First-principles data

Within HSE06 on r2SCAN geometries, a Ga atom (neighbours O at 1.82, 1.85, 1.85 and 2.00 Å; nearest metal Zn at 2.83 Å; 1.77 Å from the defect) at an O vacancy (charge +2; the missing O was bonded to 1 In, 1 Ga and 1 Zn; nearest metals Ga at 1.8 Å, Zn at 2.1 Å, In at 2.4 Å, Zn at 3.3 Å and In at 3.4 Å) in amorphous In-Ga-Zn-O (In:Ga:Zn = 5:1:3) (remark: such values missed their lab check; a learned potential made the glass) is found to have a ⁷¹Ga C_Q of 39.8 MHz and an electric field gradient asymmetry parameter of 0.28.

Within HSE06 on r2SCAN geometries, a Ga atom (bonded to 4 O; 3.15 Å from the defect) at interstitial H (charge -1; as H on metal; nearest metals Zn at 1.8 Å, In at 1.9 Å, Ga at 2.6 Å, Ga at 3.0 Å and In at 3.0 Å) in amorphous In-Ga-Zn-O (In:Ga:Zn = 3:2:1) (remark: such values missed their lab check; a learned potential made the glass; usually not the lowest form at this charge) is found to have a ⁷¹Ga C_Q of -12.3 MHz.

Within LAK on r2SCAN geometries, a Ga atom (bonded to 4 O at 1.82 to 1.86 Å) (the 3rd highest in coupling of 3 such) in Ga-Zn-O in the amorphous phase (Ga:Zn at. ratio 5:1) (sample 3, generated by quenching, no defect introduced) (remark: such values missed their lab check; a learned potential made the glass) is found to have a ⁷¹Ga C_Q of -10.6 MHz.

A Ga atom (bonded to 4 O at 1.82 to 1.85 Å) in Ga-Zn-O in the amorphous phase (Ga:Zn at. ratio 1:2) (sample 4, generated by quenching, no defect introduced) was studied in r2SCAN with semicore states (remark: such values missed their lab check; a learned potential made the glass), where its ⁷¹Ga C_Q equals 8.2 MHz.

Within LAK on r2SCAN geometries, a Ga atom (with a share of the trapped electrons; neighbours O at 1.90, 1.93 and 1.94 Å; nearest metal Ga at 2.62 Å; 1.71 Å from the defect) at an O vacancy with one H 2.3 Å away (charge -1; as H on metal; the missing O was bonded to 1 In and 3 Ga; the metals nearest to the vacant site are Ga at 1.6 Å, Ga at 1.7 Å, Ga at 2.3 Å, In at 2.7 Å and Ga at 3.3 Å) in In-Ga-O in the amorphous phase (In:Ga at. ratio 1:2) (remark: such values missed their lab check; a learned potential made the glass; metals trap two of the electrons, and in HSE06 such forms are almost never as stable as charge +1; the sign means little, as η is near 1) is found to have a ⁷¹Ga C_Q of -18.6 MHz and an electric field gradient asymmetry parameter of 0.96.

A Ga atom (bonded to 4 O; to 5 O without the defect; 2.38 Å from the defect) at an O vacancy (charge +2; the missing O was bonded to 1 In, 2 Ga and 1 Zn; nearest metals In at 2.1 Å, Zn at 2.3 Å, Ga at 2.4 Å, Ga at 2.4 Å and In at 2.8 Å) in amorphous In-Ga-Zn-O (In:Ga:Zn = 1:3:2) was studied in HSE06 on r2SCAN geometries (remark: such values missed their lab check; a learned potential made the glass), where its ⁷¹Ga C_Q equals 18.4 MHz.

A Ga atom (bonded to 4 O; 3.69 Å from the defect) at an O vacancy (charge 0; the missing O was bonded to 3 In; nearest metals In at 1.7 Å, In at 1.9 Å, In at 2.0 Å, In at 3.6 Å and Zn at 3.7 Å) in amorphous In-Ga-Zn oxide (In:Ga:Zn = 3:1:1) was studied in HSE06 on r2SCAN geometries (remark: such values missed their lab check; a learned potential made the glass; the sign means little, as η is near 1), where its ⁷¹Ga C_Q equals 23.6 MHz.

A Ga atom (bonded to 4 O; 3.54 Å from the defect) at interstitial H (charge +1; as a hydroxyl; nearest metals Ga at 2.4 Å, Ga at 2.4 Å, Ga at 2.8 Å, Ga at 3.0 Å and Ga at 3.3 Å) in amorphous Ga2O3 was studied in LAK on r2SCAN geometries (remark: such values missed their lab check; a learned potential made the glass), where its ⁷¹Ga C_Q equals -13.7 MHz.

A Ga atom (bonded to 4 O; 3.37 Å from the defect) at an O vacancy holding two H (charge 0; as two H on metals; the missing O was bonded to 1 In and 2 Ga; nearest metals Ga at 1.6 Å, Ga at 2.1 Å, In at 2.4 Å, Ga at 3.2 Å and Ga at 3.6 Å) in In-Ga-O in the amorphous phase (In:Ga at. ratio 1:5) was studied in DFT-r2SCAN (remark: such values missed their lab check; a learned potential made the glass), where its ⁷¹Ga C_Q equals -14.9 MHz and its electric field gradient asymmetry parameter equals 0.74.

Within LAK on r2SCAN geometries, a Ga atom (bonded to 4 O; 3.51 Å from the defect) at an O vacancy holding one H (charge -1; as H on metal; the missing O was bonded to 2 Ga and 1 Zn; nearest metals Ga at 1.3 Å, Ga at 1.7 Å, Zn at 2.1 Å, Ga at 3.0 Å and Ga at 3.5 Å) in amorphous In-Ga-Zn-O (In:Ga:Zn = 1:4:1) (remark: such values missed their lab check; a learned potential made the glass; metals trap two of the electrons, and in HSE06 such forms are almost never as stable as charge +1) is found to have a ⁷¹Ga C_Q of 17.7 MHz.

A Ga atom (bonded to 4 O; 3.64 Å from the defect) at interstitial H (charge -1; as a hydroxyl; nearest metals Ga at 2.4 Å, Zn at 2.5 Å, Zn at 3.1 Å, Ga at 3.1 Å and Zn at 3.2 Å) in amorphous Ga-Zn oxide (Ga:Zn = 2:1) was studied in HSE06 on r2SCAN geometries (remark: such values missed their lab check; a learned potential made the glass; it may ionize in a larger cell; metals trap two of the electrons), where its ⁷¹Ga C_Q equals -17.7 MHz.

Within DFT-r2SCAN, a Ga atom (bonded to 4 O; 3.87 Å from the defect) at interstitial H (charge -1; as a hydroxyl; nearest metals Ga at 2.3 Å, Zn at 2.4 Å, In at 3.0 Å, Ga at 3.1 Å and In at 3.1 Å) in amorphous In-Ga-Zn-O (In:Ga:Zn = 1:1:2) (remark: such values missed their lab check; a learned potential made the glass; it may ionize in a larger cell; metals trap two of the electrons, and in HSE06 such forms are almost never as stable as charge +1) is found to have a ⁷¹Ga C_Q of 8.9 MHz and an electric field gradient asymmetry parameter of 0.71.

A Ga atom (bonded to 4 O; 3.59 Å from the defect) at interstitial H (charge -1; as a hydroxyl; nearest metals Ga at 2.5 Å, Zn at 2.6 Å, Zn at 2.7 Å, Ga at 2.7 Å and Ga at 3.6 Å) in amorphous Ga-Zn oxide (Ga:Zn = 1:1) was studied in DFT-r2SCAN (remark: such values missed their lab check; a learned potential made the glass; metals trap two of the electrons; includes a lasting rearrangement of the glass), where its ⁷¹Ga C_Q equals -16.3 MHz and its electric field gradient asymmetry parameter equals 0.11.

Within LAK on r2SCAN geometries, a Ga atom (bonded to 6 O; 2.51 Å from the defect) at interstitial H (charge -1; as a hydroxyl; nearest metals Ga at 2.4 Å, Ga at 2.5 Å, In at 2.6 Å, Ga at 2.7 Å and In at 2.9 Å) in amorphous In-Ga-Zn-O (In:Ga:Zn = 2:3:1) (remark: such values missed their lab check; a learned potential made the glass; it may ionize in a larger cell; metals trap two of the electrons, and in HSE06 such forms are almost never as stable as charge +1) is found to have a ⁷¹Ga C_Q of 14.3 MHz.

Within DFT-r2SCAN, a Ga atom (bonded to 4 O; 2.52 Å from the defect) at interstitial H (charge -1; as a hydroxyl; nearest metals Zn at 2.5 Å, Ga at 2.5 Å, Ga at 2.6 Å, Zn at 2.9 Å and Ga at 3.1 Å) in amorphous In-Ga-Zn-O (In:Ga:Zn = 1:2:1) (remark: such values missed their lab check; a learned potential made the glass; it may ionize in a larger cell; metals trap two of the electrons, and in HSE06 such forms are almost never as stable as charge +1; includes a lasting rearrangement of the glass) is found to have a ⁷¹Ga C_Q of 8.7 MHz and an electric field gradient asymmetry parameter of 0.47.

A Ga atom (bonded to 4 O; 2.79 Å from the defect) at interstitial H (charge +1; as a hydroxyl; nearest metals Zn at 2.4 Å, In at 2.5 Å, Zn at 2.7 Å, In at 2.8 Å and Ga at 2.8 Å) in amorphous In-Ga-Zn-O (In:Ga:Zn = 3:1:2) was studied in HSE06 on r2SCAN geometries (remark: such values missed their lab check; a learned potential made the glass), where its ⁷¹Ga C_Q equals 13.0 MHz.